Simulation summary

DFT-r2SCAN predicts that HfNiAs [Pnma] has a mean Bader basin volume V_Bader of Hf of 13.8 Å³, a mean Bader basin volume V_Bader of Ni of 12.7 Å³ and a mean Bader basin volume V_Bader of As of 18.4 Å³.
r²SCAN+U predicts that copper manganite [Imma] has an elastic shear modulus of 58.7 GPa, an elastic modulus of 157 GPa, a Poisson's ratio of 0.34, a ρ of 5.37 g/cm^3, a K of 164 GPa and a universal anisotropy index A^U of 0.67. As measured, CuMn2O4 (Fd-3m) has a bulk modulus of 198 GPa. As measured, CuMn2O4 (Fd-3m) has a density of 5.01 g/cm³.
DFT-r2SCAN predicts that ZrHf₂Sc₃N₆ [C2/m] has an elastic shear modulus of 181 GPa, an elastic modulus of 434 GPa, a Poisson's ratio of 0.20, a ρ of 7.99 g/cm^3, a K of 241 GPa and a universal anisotropy index A^U of 0.02.
DFT-r2SCAN predicts that Ni₂La₃P₂N₃ [I4/mmm] has a La 5d PDOS at EF (states/eV/La atom) of 0.36, a La 4f PDOS at EF (states/eV/La atom) of 0.075, a Ni 3d PDOS at EF (states/eV/Ni atom) of 0.59, a P 3p PDOS at EF (states/eV/P atom) of 0.24 and a N 2p PDOS at EF (states/eV/N atom) of 0.083.
DFT-r2SCAN predicts that AgSeO₄ [C2/c] has a volume of 15.5 Å^3/atom.
DFT-r2SCAN gives Ca3NiAl3Si2 [P-62m] a volume of 19.5 Å^3/atom.
DFT-r2SCAN predicts that GaNi₃Mg₂ [P6₃/mmc] has a mean Bader charge on magnesium atoms of 1.58 e, a mean Bader charge on nickel atoms of -0.96 e and a mean Bader charge on gallium atoms of -0.26 e.
r²SCAN+rVV10 gives LaMnSb3 [Pbcm] a DOS at the Fermi level (SOC included) of 0.33 per eV per atom.